Calculated properties

Within r²SCAN, MnBe4Al (space group P-6m2, No. 187) is found to have a shear modulus of 140 GPa and an elastic modulus (E) of 301 GPa. MgMn2MoO6 (space group R3, No. 146) was studied in r2SCAN+U, where its volume equals 11 Å³/atom.